DFT results

crystal; space group; functional; result
ZrZn; Pm-3m; r²SCAN; "imaginary dielectric function ε2 (interband only) at 0.5 eV 57; imaginary dielectric function ε2 (interband only) at 0.75 eV 41; imaginary dielectric function ε2 (interband only) at 1 eV 29; imaginary dielectric function ε2 (interband only) at 1.25 eV 23; imaginary dielectric function ε2 (interband only) at 1.5 eV 20; imaginary dielectric function ε2 (interband only) at 2 eV 30"
SrMg₃Si₃; Cmcm; r²SCAN; "imaginary dielectric function ε2 (interband only) at 3 eV 26; imaginary dielectric function ε2 (interband only) at 5 eV 6.5"
V₅Cr₄Ru; P4/mmm; r²SCAN; "imaginary dielectric function ε2 (interband only) at 3 eV 32; imaginary dielectric function ε2 (interband only) at 5 eV 10"
La2Co2Br; P-6m2; r²SCAN; "imaginary dielectric function ε2 (interband only) at 3 eV 13; imaginary dielectric function ε2 (interband only) at 5 eV 4.7"
Y₃Al₃Ge₂; Cmcm; r²SCAN; "imaginary dielectric function ε2 (interband only) at 0.5 eV 35; imaginary dielectric function ε2 (interband only) at 0.75 eV 30; imaginary dielectric function ε2 (interband only) at 1 eV 28; imaginary dielectric function ε2 (interband only) at 1.25 eV 24; imaginary dielectric function ε2 (interband only) at 1.5 eV 21; imaginary dielectric function ε2 (interband only) at 2 eV 22"
ScPdAg₂; Pmmn; r²SCAN; "imaginary dielectric function ε2 (interband only) at 3 eV 13; imaginary dielectric function ε2 (interband only) at 5 eV 7.1"
DyNi4Cd; F-43m; r²SCAN; "imaginary dielectric function ε2 (interband only) at 0.5 eV 60; imaginary dielectric function ε2 (interband only) at 0.75 eV 71; imaginary dielectric function ε2 (interband only) at 1 eV 48; imaginary dielectric function ε2 (interband only) at 1.25 eV 40; imaginary dielectric function ε2 (interband only) at 1.5 eV 34; imaginary dielectric function ε2 (interband only) at 2 eV 18"
Sr₂CuAu₃Ga₄; P-4m2; r²SCAN; "imaginary dielectric function ε2 (interband only) at 0.5 eV 96; imaginary dielectric function ε2 (interband only) at 0.75 eV 39; imaginary dielectric function ε2 (interband only) at 1 eV 27; imaginary dielectric function ε2 (interband only) at 1.25 eV 24; imaginary dielectric function ε2 (interband only) at 1.5 eV 24; imaginary dielectric function ε2 (interband only) at 2 eV 18"
CaPd4Zn8; I4/mmm; r²SCAN; "imaginary dielectric function ε2 (interband only) at 3 eV 7.9; imaginary dielectric function ε2 (interband only) at 5 eV 5.4"
Ca₂PtGa₃; Cm; r²SCAN; "imaginary dielectric function ε2 (interband only) at 3 eV 12; imaginary dielectric function ε2 (interband only) at 5 eV 5.9"
SrYAl4; F-43m; r²SCAN; "imaginary dielectric function ε2 (interband only) at 0.5 eV 85; imaginary dielectric function ε2 (interband only) at 0.75 eV 52; imaginary dielectric function ε2 (interband only) at 1 eV 27; imaginary dielectric function ε2 (interband only) at 1.25 eV 21; imaginary dielectric function ε2 (interband only) at 1.5 eV 19; imaginary dielectric function ε2 (interband only) at 2 eV 25"
La₈Bi₃SbTe₄; R-3m; r2SCAN+rVV10; "imaginary dielectric function ε2 (interband only) at 0.5 eV 1.8; imaginary dielectric function ε2 (interband only) at 0.75 eV 0.62; imaginary dielectric function ε2 (interband only) at 1 eV 0.36; imaginary dielectric function ε2 (interband only) at 1.25 eV 0.54; imaginary dielectric function ε2 (interband only) at 1.5 eV 1.5; imaginary dielectric function ε2 (interband only) at 2 eV 6.0"
YPd15Bi4; P4/mmm; r²SCAN; "imaginary dielectric function ε2 (interband only) at 3 eV 13; imaginary dielectric function ε2 (interband only) at 5 eV 8.1"
Ta₃V₈W; P3m1; r²SCAN; "imaginary dielectric function ε2 (interband only) at 3 eV 20; imaginary dielectric function ε2 (interband only) at 5 eV 18"
pyrite-type nickel diphosphide; -; r²SCAN; "imaginary dielectric function ε2 (interband only) at 0.5 eV 0.85; imaginary dielectric function ε2 (interband only) at 0.75 eV 3.3; imaginary dielectric function ε2 (interband only) at 1 eV 9.3; imaginary dielectric function ε2 (interband only) at 1.25 eV 14; imaginary dielectric function ε2 (interband only) at 1.5 eV 22; imaginary dielectric function ε2 (interband only) at 2 eV 29"
ScNi₅; P6/mmm; r²SCAN; "imaginary dielectric function ε2 (interband only) at 3 eV 14; imaginary dielectric function ε2 (interband only) at 5 eV 7.7"
Y₂PdSn₆; Cmmm; r²SCAN; "imaginary dielectric function ε2 (interband only) at 0.5 eV 75; imaginary dielectric function ε2 (interband only) at 0.75 eV 49; imaginary dielectric function ε2 (interband only) at 1 eV 32; imaginary dielectric function ε2 (interband only) at 1.25 eV 32; imaginary dielectric function ε2 (interband only) at 1.5 eV 34; imaginary dielectric function ε2 (interband only) at 2 eV 21"
RhPtGe4; C2/c; r²SCAN; "imaginary dielectric function ε2 (interband only) at 3 eV 18; imaginary dielectric function ε2 (interband only) at 5 eV 11"
Hf₂Rh₅Al; Pbam; r²SCAN; "imaginary dielectric function ε2 (interband only) at 0.5 eV 56; imaginary dielectric function ε2 (interband only) at 0.75 eV 42; imaginary dielectric function ε2 (interband only) at 1 eV 29; imaginary dielectric function ε2 (interband only) at 1.25 eV 17; imaginary dielectric function ε2 (interband only) at 1.5 eV 17; imaginary dielectric function ε2 (interband only) at 2 eV 23"
Ca₂PdPt₄Si₃; P-4m2; r²SCAN; "imaginary dielectric function ε2 (interband only) at 3 eV 8.3; imaginary dielectric function ε2 (interband only) at 5 eV 6.8"
MgIr₅Ga₄; P4/mmm; r²SCAN; "imaginary dielectric function ε2 (interband only) at 3 eV 13; imaginary dielectric function ε2 (interband only) at 5 eV 6.9"
CuNb₂Te₄; Pm; r²SCAN; "imaginary dielectric function ε2 (interband only) at 0.5 eV 26; imaginary dielectric function ε2 (interband only) at 0.75 eV 21; imaginary dielectric function ε2 (interband only) at 1 eV 19; imaginary dielectric function ε2 (interband only) at 1.25 eV 10; imaginary dielectric function ε2 (interband only) at 1.5 eV 7.6; imaginary dielectric function ε2 (interband only) at 2 eV 8.1"
Y₂Cu₃GaAl₄; P-4m2; r²SCAN; "imaginary dielectric function ε2 (interband only) at 3 eV 15; imaginary dielectric function ε2 (interband only) at 5 eV 7.8"
CaYAuIn; P4mm; r²SCAN; "imaginary dielectric function ε2 (interband only) at 0.5 eV 58; imaginary dielectric function ε2 (interband only) at 0.75 eV 52; imaginary dielectric function ε2 (interband only) at 1 eV 32; imaginary dielectric function ε2 (interband only) at 1.25 eV 18; imaginary dielectric function ε2 (interband only) at 1.5 eV 13; imaginary dielectric function ε2 (interband only) at 2 eV 13"